Q: What does PBE give for ScAl$_{2}$N$_{3}$ (Cm, #8)?
A: The lattice parameter a is 11.76 angstrom, the b-axis lattice constant is 3.260 angstrom, the lattice constant c is 7.654 angstrom, the density is 3.279 g/cc, the mean nearest-neighbor separation is 1.930 angstrom and the conventional unit-cell parameter β is 103.3 degrees.

Q: What does PBE give for In$_{2}$GaAlO$_{6}$ (Cm, #8) (biaxially strained by +3% in the (001) plane)?
A: The conduction-band effective mass is 0.21 m_e.

Task: estimate the vdW-DF2 result for Zr2NbN3 (I4/mmm) (+1% uniaxial strain along [001]).
Answer: near-Fermi-level density of states (DOS, window half-width ≈ 0.2 eV) 0.410 states/eV per atom

Q: What does PBEsol give for LaNaOS (P4/nmm, #129)?
A: The lowest zone-center optical phonon frequency (negative if imaginary) is 58.98 1/cm.

Q: What does HSE06@PBE give for ordered MoSe$_{0.5}$Te$_{1.5}$ (P3m1, #156)?
A: The calculated energy band gap is 1.02 eV.

Task: estimate the SevenNet-0 (machine-learned potential) result for LaThW$_{2}$B$_{8}$ (Amm2, #38).
Answer: atomic volume 11.5 A^3/atom

Task: estimate the PW91 result for CrFeZn2 (P4/mmm) (remark: not the ground state).
Answer: net spin moment 1.27 μB per atom

Q: What does PBEsol give for an atomically thin sheet of In$_{6}$TeS$_{5}$ (uniaxial strain ε$_{xx}$ = +1.5%, x ∥ shortest lattice vector) (remark: doubtful)?
A: The valence band maximum below the vacuum level is 6.27 eV.

Task: estimate the PBEsol result for Ti$_{2}$TaNbSi$_{8}$ (Cm, #8) (-0.5% axial strain in the [001] direction).
Answer: lattice parameter a 7.057 angstrom, b-axis lattice constant 7.170 angstrom, lattice constant c 6.966 angstrom, density 5.786 g/cc, mean nearest-neighbor separation 2.504 angstrom and shortest Si nearest-neighbour distance 2.412 angstrom

Q: What does MACE-MPA-0+D3(BJ) (machine-learned potential) give for LuAlO$_{3}$ (Cm, #8)?
A: The E$_{f}$ is -3.43 eV per atom.

Q: What does PBE give for YGa$_{2}$Al$_{2}$N$_{5}$ (Cm, #8)?
A: The calculated energy band gap is 1.87 eV.

Q: What does WC give for Li$_{2}$FeCoP$_{2}$ (P$\bar{4}$m2, #115)?
A: The E$_{f}$ is -0.71 eV per atom.

Task: estimate the PET-MAD-S 1.6 (machine-learned potential) result for HfZrCN (P4/mmm, #123) (P = 3 GPa).
Answer: lowest zone-center optical phonon frequency (negative if imaginary) 167.4 1/cm

Task: estimate the PBE+D3(BJ) result for WMoS$_{2}$Se$_{2}$ (P3m1, #156) (biaxially strained by -2.4% in the (0001) plane).
Answer: ε$_{s}$ 13.2

Task: estimate the r2SCAN result for Si$_{3}$C (P$\bar{4}$m2, #115) (biaxially strained by +2.4% in the (001) plane).
Answer: near-Fermi-level density of states (DOS, window half-width ≈ 0.2 eV) 0.055 states/eV per atom, strain energy E$_{s}$ 12.66 meV/atom and average in-plane stress (σ$_{xx}$ + σ$_{yy}$)/2 (tensile > 0) 5.685 GPa

Task: estimate the r2SCAN+rVV10 result for half-Heusler YNiBi (biaxially strained by -3% in the (001) plane).
Answer: lowest zone-center optical phonon frequency (negative if imaginary) 147.5 1/cm